crystal	symmetry	system	theory	result
AlGa$_2$N$_2$P	P3m1	+1.5% biaxial strain in the (0001) plane	r2SCAN	N(E) within ~0.4 eV of E$_F$ 0.045 states/eV per atom; total energy per atom referenced to zero strain 5.478 meV per atom; ⟨σ$_∥$⟩ (tension positive) 4.133 GPa
InB$_5$N$_5$P	P3m1	-	optB88-vdW	N(E) within ~0.4 eV of E$_F$ 0.229 states/eV per atom
MoNb$_3$O$_8$	C222	-0.75% uniaxial strain along [001]	PBEsol	N(E) within ~0.4 eV of E$_F$ 0.171 states/eV per atom; total energy per atom referenced to zero strain 0.534 meV per atom; uniaxial stress (tension positive) -1.753 GPa
Hf3CN2	P6322	+0.8% biaxial strain in the (0001) plane	PBE	N(E) within ~0.4 eV of E$_F$ 0.278 states/eV per atom